Simulation summary

Ru at the Σ7 (321)[-111] symmetric tilt grain boundary in fcc Rh, substituting for Rh, 3.7 solute atoms per nm²
functional: r²SCAN
shortest Ru-Rh distance: 2.47 Å
Bader charge of the Ru solute: 0.23 e
expansion normal to the boundary, relative to the clean one: -0.01 Å

the reaction RuF5* → RuF4* + F* on Ru/Si-terminated CsCl-type RuSi(110) precovered with 3.1 N(CH3)2 per nm², 0.97 nm² cell
functional: harmonic transition-state theory on r2SCAN+rVV10//rev-vdW-DF2
remark: the same calculation in rev-vdW-DF2 missed its lab check on clean surfaces' barriers; an adsorbed state may be short-lived; the saddle has no imaginary mode on a rigid slab; may be too fast, as any rise to the separated fragments isn't counted
log10 of the forward rate constant in s⁻¹ (200 °C): 11.6
log10 of the forward rate constant in s⁻¹ (300 °C): 11.8
log10 of the forward rate constant in s⁻¹ (400 °C): 12.0

amorphous gallium zinc oxide with an atomic Ga:Zn ratio of 1:1, O atom (bonded to 1 Ga and 2 Zn; to 1 Ga and 3 Zn without the defect; 3.38 Å from the defect) at an O vacancy holding two H (charge +2; as one H on metal and a hydroxyl; the missing O was bonded to 2 Ga and 1 Zn; nearest metals Ga at 1.7 Å, Ga at 1.9 Å, Zn at 2.3 Å, Zn at 2.7 Å and Ga at 3.4 Å)
functional: r²SCAN
remark: not checked against measurements; a learned potential made the glass; without the cell's charged background, about 0.2 eV higher per unit of positive charge; with the core hole its sign may differ
initial-state O 1s binding-energy shift (relative to its element's mean in the defect-free film): -0.15 eV
initial-state O 1s binding-energy shift (relative to the same atom without the defect): -0.24 eV

the reaction Si3H8* → SiH3SiHSiH3* + H* on Ni-terminated δ-Ni2Si(100) (axes b < a < c) precovered with 5.7 CO per nm², 1.05 nm² cell
functional: harmonic transition-state theory on RPBE//rev-vdW-DF2
remark: the layer rearranges into a higher form than its reference, and a lower one may exist; it may split as it lands
log10 of the forward rate constant in s⁻¹ (200 °C): 5.9
log10 of the forward rate constant in s⁻¹ (300 °C): 7.1
log10 of the forward rate constant in s⁻¹ (400 °C): 8.0

Ni_i in amorphous Al3O3N, charge state q = 0, arithmetic mean over cells
functional: r2SCAN+rVV10 on r2SCAN geometries
remark: not checked against measurements; a learned potential made the glass; a lower path may be missing
barrier to migrate 10 Å from its lowest site: 2.24 eV

wurtzite-structure AlN containing 16.7 at.% magnesium and 16.7 at.% silicon relative to total cations, (0001) film, -2% biaxial strain, one Al32Mg8Si8N48 SQS, lowest-barrier unconstrained switching path found, 48 f.u.
functional: HSE06 on r2SCAN+rVV10 geometries
calculated band gap (at the transition state): 3.91 eV

dissociation of adsorbed MoO2F2 into adsorbed MoOF2 and O on Al-precovered Mo(110) (14.3 Al atoms per nm²), periodic surface cell of 1.12 square nanometres
functional: rev-vdW-DF2
remark: this method missed its lab check on clean surfaces' barriers; the clean surface was searched harder than the layer
energy of the transition state less that on the clean surface, both relative to the gas: 0.98 eV

bimolecular gas-phase exchange W(CH3)6 + AlH3 → WH(CH3)5 + AlH2(CH3)
functional: PBE0-D3(BJ)//ωB97X-D3(BJ) (ωB97X-V for some structures)
remark: not checked against measurements
transition-state enthalpy at 298 K (relative to the separated reactants, singlet path, step 1 of 2): -22.4 kJ/mol

luzonite-type Ga3AlAs4, point defect Ca_Ga, ordered phase of the alloy
functional: HSE
remark: not checked against measurements
transition level above valence band (0/-1): 0.18 eV
transition level below conduction band (0/-1): 1.50 eV

reaction SiH3N(CH3)2* → N(CH3)2* + SiH3* on Co/Si-terminated CoSi(100) precovered with 3.4 N(CH3)2 per nm², periodic surface cell of 1.17 square nanometres
functional: harmonic transition-state theory on RPBE//rev-vdW-DF2
remark: the barrier may be too high, as the path starts above the reactants' lowest state; may be too fast, as any rise to the separated fragments isn't counted
log10 of the reaction probability per collision from the gas (300 °C, if the layer doesn't block it): -27.7

amorphous InGaZnO4 (cooled at 270 K/ps), O atom (bonded to 1 In and 3 Ga; 2.51 Å from the defect) at an O vacancy with one H 2.7 Å away (charge -1; as H on metal; the missing O was bonded to 1 In, 1 Ga and 1 Zn; the metals nearest to the vacant site are In at 1.3 Å, Ga at 1.6 Å, Zn at 2.7 Å, In at 3.1 Å and Ga at 3.4 Å)
functional: r²SCAN
remark: such values missed their lab check; a learned potential made the glass; metals trap two of the electrons, and in HSE06 such forms are almost never as stable as charge +1
quadrupole coupling C_Q of ¹⁷O: -2.41 MHz
field-gradient asymmetry η: 0.89

the reaction Ni(iPr-dad)2* → Ni(CH3CH(CH3)NCHCHNC(CH3)CH3)(iPr-dad)* + H* on Ni/Si-terminated NiSi(111) precovered with 0.6 iPr-dad per nm², 1.54 nm² cell, iPr-dad: 1,4-diisopropyl-1,4-diazabutadiene
functional: rev-vdW-DF2
remark: this method missed its lab check on clean surfaces' barriers; the layer rearranges into a higher form than its reference, and a lower one may exist
activation barrier from the adsorbed reactant: 0.93 eV

ruthenium (Ru) (P63/mmc), Cu-F pair (Cu on Ru's site and F off-centre on a vacant Ru site), supercell of 96 sites, pair distance 2.19 Å, ideal sites 2.71 Å apart, 3 shared host neighbours, F with 3 neighbouring Ru
functional: r²SCAN
change in the relaxation volume on pairing: -0.3 Å³
largest displacement of a host atom: 0.09 Å
Bader charge of Cu: 0.17 e
shortest Cu-Ru distance: 2.59 Å
displacement of Cu off the lattice site: 0.18 Å
Bader charge of F: -0.72 e

gas-phase dissociation La(allyl)3 → La(allyl)2 + allyl
functional: B2GP-PLYP-D3(BJ)//ωB97X-D3(BJ)
remark: not checked against measurements
bond dissociation energy at 0 K: 3.12 eV

Ge(100)-(2×1) surface made up of H–Ge–Ge–SH dimers with all SH groups on one side of the row, those unreacted S-H bonds that were held in place (2 per cell) around the step S-H* + HfCl4 → S-HfCl3* + HCl, slab model with a cell area of 1.3 nm²
functional: finite-field PBEsol
remark: not checked against measurements; each bond is taken as a local mode
summed infrared intensity of their stretches (before the step, field normal to the surface): 0.0 km/mol

amorphous In-Ga-Zn oxide (In:Ga:Zn = 2:1:3), O atom (bonded to 2 In and 2 Zn; to 1 In and 2 Zn without the defect; 2.96 Å from the defect) at an O vacancy holding one H (charge -1; as H on metal; the missing O was bonded to 1 In and 3 Zn; nearest metals In at 1.6 Å, Zn at 2.0 Å, Zn at 2.0 Å, Zn at 2.2 Å and Zn at 3.1 Å)
functional: r²SCAN
remark: such values missed their lab check; a learned potential made the glass; it may ionize in a larger cell; metals trap two of the electrons, and in HSE06 such forms are almost never as stable as charge +1
quadrupole coupling C_Q of ¹⁷O: 4.51 MHz
field-gradient asymmetry η: 0.66